At the r2SCAN+rVV10 level, Sc2MgHf (Pmm2) shows a density of 5.22 g/cm³, an energy above competing phases of 123 meV/atom, a cohesive energy of 4.13 eV/atom and a states at Fermi level of 1.14 per eV per atom.
At the r²SCAN level, AuGaTe (P-3m1) shows a density of 7.32 g/cm³, an energy above competing phases of 162 meV/atom and a cohesive energy of 2.96 eV/atom.
According to r2SCAN+D4, GeSb2Te4 (R3m) has a density of 6.22 g/cm³ and an energy above competing phases of 16 meV/atom. In experiments on GeSb2Te4 (stable, layered, R-3m), the density is 6.467 g/cm³ (calculated from lattice parameters).
According to r²SCAN, orthorhombic PbZrO3 has a density of 8.00 g/cm³, an energy above competing phases of 34 meV/atom and a cohesive energy of 6.12 eV/atom. In the lab, PbZrO3 (Pbam) shows a density of 8.3 g/cm³.